Computed values

r2SCAN-D4/SMD//B3LYP-D4 gives hydrolysis of the Si–N bond in the silicon nitride cluster model Si(NHSiH₃)₂F-NHSiH₃ by water in aqueous solution (3 additional explicit water molecules, pure water, associative pathway, not the lowest one found) (remark: this method missed its lab check; ωB97M-V's Si-N barriers are far below those from measured etch rates) an overall free-energy barrier ΔG‡ (25 °C, largest climb from the reactants or any earlier minimum) of 53.2 kJ mol⁻¹. LC-ωPBE-D3(BJ)/SMD//B3LYP-D4 gives the aqueous cleavage of the Si-N bond of Si(NH2)2F-NHSiH3 (a cluster model of silicon nitride) by H3PO4 (6 further explicit waters, etchant at 1 mol/L, an alternative to the lowest path found, associative path) (remark: this method missed its lab check; ωB97M-V's Si-N barriers are far below those from measured etch rates) an overall free-energy barrier ΔG‡ (25 °C, largest climb from the reactants or any earlier minimum) of 39.4 kJ mol⁻¹. ωB97M-V/SMD//B3LYP-D4 predicts that the oxidation of the Si–H bond in the silicon cluster model Si(SiH₃)₂(OH)–H by peracetic acid in water (3 additional explicit water molecules, 1 M etchant, single-step oxidation, alternative to the lowest pathway found) (remark: this method missed its lab check; probably too high, as this functional overestimates saddles with a long O-O bond) has an overall free-energy barrier ΔG‡ (25 °C, largest climb from the reactants or any earlier minimum) of 127.8 kJ mol⁻¹. PBE0-D3(BJ)/SMD//B3LYP-D4 predicts that the reaction Si(GeH₃)₃-H + F⁻ (Si-H cleavage, aqueous, SiGe cluster model) (3 additional explicit H₂O, etchant at 1 mol L⁻¹, associative reaction path) (remark: this method missed its lab check) has an overall free-energy barrier ΔG‡ (25 °C, largest climb from the reactants or any earlier minimum) of 121.2 kJ mol⁻¹ and a log10 of the pseudo-first-order Eyring rate constant per bond in s⁻¹ at 25 °C and 1 mol/L etchant of -8.4. PBE0-D3(BJ)/SMD//B3LYP-D4 gives the aqueous oxidation of the Si-C bond of Si(OH)3-CH3 (a cluster model of a low-k organosilicate) by peracetic acid (3 additional explicit waters, etchant concentration 1 mol L⁻¹, via a stepwise oxidation mechanism, not the lowest route located) (remark: this method missed its lab check; a structure keeps a stray imaginary mode) an overall free-energy barrier ΔG‡ (25 °C, largest climb from the reactants or any earlier minimum) of 146.0 kJ mol⁻¹. ωB97M-V/C-PCM//B3LYP-D4 gives the aqueous oxidation of the Si-Si bond of SiH-Si across the dimer of a nine-atom cage cut from Si(100) and capped with H (a cluster model of silicon) by HO2⁻ (3 further explicit waters, etchant at 1 mol/L, multistep oxidation) (remark: this method missed its lab check) an overall free-energy barrier ΔG‡ (25 °C, largest climb from the reactants or any earlier minimum) of 39.8 kJ mol⁻¹ and a log10 of the pseudo-first-order Eyring rate constant per bond in s⁻¹ at 25 °C and 1 mol/L etchant of 5.8. PBE0-D3(BJ)/SMD//B3LYP-D4 gives the aqueous cleavage of the Si-F bond of Si(OSiH3)2(OH)-F (a cluster model of fluorinated SiO2) by water (helped by HF) (3 further explicit waters, etchant at 1 mol/L, an alternative to the lowest path found, associative path) (remark: this method missed its lab check) an overall free-energy barrier ΔG‡ (25 °C, largest climb from the reactants or any earlier minimum) of 84.3 kJ mol⁻¹. PBE0-D3(BJ)/SMD//B3LYP-D4 predicts that the two-HF pathway for Si–N cleavage of the silicon nitride model cluster Si(OH)₃-NH₂ in water (3 additional explicit water molecules, 1 M preassociated etchant, associative pathway) (remark: this method missed its lab check; ωB97M-V's Si-N barriers are far below those from measured etch rates) has an overall free-energy barrier ΔG‡ (25 °C, largest climb from the reactants or any earlier minimum) of 18.7 kJ mol⁻¹ and a lg(k/s⁻¹) per bond from Eyring theory at 25 °C and c(preassociated etchant) = 1 mol/L of 9.5. DLPNO-CCSD(T)/CBS//B3LYP-D4 plus ωB97M-V/SMD solvation gives the aqueous cleavage of the Si-H bond of Si(SiH3)(CH3)(OH)-H (a cluster model of silicon with carbon) by F⁻ (3 additional explicit H₂O, etchant at 1 mol L⁻¹, associative reaction path) (remark: this method missed its lab check) an overall free-energy barrier ΔG‡ (25 °C, largest climb from the reactants or any earlier minimum) of 92.9 kJ mol⁻¹ and a log10 of the pseudo-first-order Eyring rate constant per bond in s⁻¹ at 25 °C and 1 mol/L etchant of -3.5. ωB97M-V/SMD//B3LYP-D4 gives the reaction of HF(aq) with the low-k SiOCH model cluster SiF₃-CH₃ that cleaves the Si–C bond (3 additional explicit H₂O, etchant at 1 mol L⁻¹, associative reaction path) (remark: this method missed its lab check) an overall free-energy barrier ΔG‡ (25 °C, largest climb from the reactants or any earlier minimum) of 141.5 kJ mol⁻¹, a log10 of the pseudo-first-order Eyring rate constant per bond in s⁻¹ at 25 °C and 1 mol/L etchant of -12.0 and a log k_2 (Eyring, per bond, k_2 in M⁻¹ s⁻¹, 25 °C, infinite dilution) of -12.0. PBE0-D3(BJ)/SMD//B3LYP-D4 predicts that the aqueous cleavage of the Si-N bond of Si(OH)2-NH in the ring Si(OH)2NH(SiH2NH) (a cluster model of silicon nitride) by water (3 additional explicit water molecules, pure water, associative mechanism) (remark: this method missed its lab check; ωB97M-V's Si-N barriers are far below those from measured etch rates) has an overall free-energy barrier ΔG‡ (25 °C, largest climb from the reactants or any earlier minimum) of 43.3 kJ mol⁻¹ and a log10 of the per-bond transition state theory rate in s⁻¹ at 25 °C in pure H2O of 5.2. LC-ωPBE-D3(BJ)/SMD//B3LYP-D4 predicts that Si(CH₃)₃–NHSiH₃ + H₃O⁺(aq) (Si–N acid hydrolysis, SiCN cluster model) (extra explicit waters: 3, etchant: 1 M, mechanism: direct (no adduct), path: alternative to the lowest found) (remark: this method missed its lab check; ωB97M-V's Si-N barriers are far below those from measured etch rates) has an overall free-energy barrier ΔG‡ (25 °C, largest climb from the reactants or any earlier minimum) of 37.6 kJ mol⁻¹.